{"compound": "ZrSiO4", "space_group": "I41/amd", "system": "F on O's site next to a vacancy of Si, charge 0, spin 1/2, about Cs symmetry", "method": "hybrid DFT (HSE06)", "combined contribution of all fluorine atoms to the net spin magnetisation [electrons]": 0.00, "combined contribution of all oxygen atoms to the net spin magnetisation [electrons]": 1.02, "combined contribution of all silicon atoms to the net spin magnetisation [electrons]": 0.00, "combined contribution of all zirconium atoms to the net spin magnetisation [electrons]": -0.02}
{"compound": "wurtzite GaN", "space_group": "P63mc", "system": "Sn_{Ga}–F_{i}, q = +1, S = 1/2, approximately C1 symmetry", "method": "DD-PBE0 on HSE06 geometries", "combined contribution of all fluorine atoms to the net spin magnetisation [electrons]": 0.06, "combined contribution of all gallium atoms to the net spin magnetisation [electrons]": -0.01, "combined contribution of all nitrogen atoms to the net spin magnetisation [electrons]": 0.94, "combined contribution of all tin atoms to the net spin magnetisation [electrons]": 0.00}
{"compound": "HfZrO4", "space_group": "Pc", "system": "F_{O}–La_{Zr}, ferroelectric orthorhombic phase with alternating (001) planes of Hf and Zr, q = -1, S = 1/2, at the O site neighboring 1 Hf and 2 Zr at 2.11 Å on average, near-C1 symmetry", "method": "r²SCAN on HSE06 geometries", "remark": "this charge is never the stable one", "combined contribution of all fluorine atoms to the net spin magnetisation [electrons]": 0.02, "combined contribution of all hafnium atoms to the net spin magnetisation [electrons]": 0.12, "combined contribution of all lanthanum atoms to the net spin magnetisation [electrons]": 0.00, "combined contribution of all oxygen atoms to the net spin magnetisation [electrons]": 0.28, "combined contribution of all zirconium atoms to the net spin magnetisation [electrons]": 0.58}
{"compound": "bixbyite Y2O3", "system": "F_{O}–Zr_{Y}, q = +1, S = 1/2, 6-fold coordinated Y site with a mean O–Y distance of 2.28 Å, approximate C1 symmetry", "method": "hybrid DFT (HSE06)", "combined contribution of all fluorine atoms to the net spin magnetisation [electrons]": 0.02, "combined contribution of all oxygen atoms to the net spin magnetisation [electrons]": 0.32, "combined contribution of all yttrium atoms to the net spin magnetisation [electrons]": 0.19, "combined contribution of all zirconium atoms to the net spin magnetisation [electrons]": 0.47}
{"compound": "α-quartz GeO2", "space_group": "P3121", "system": "F on O's site next to a vacancy of O, charge 0, spin 1/2, about C1 symmetry", "method": "hybrid DFT (HSE06)", "remark": "this charge is never the stable one", "combined contribution of all fluorine atoms to the net spin magnetisation [electrons]": 0.01, "combined contribution of all germanium atoms to the net spin magnetisation [electrons]": 0.61, "combined contribution of all oxygen atoms to the net spin magnetisation [electrons]": 0.38}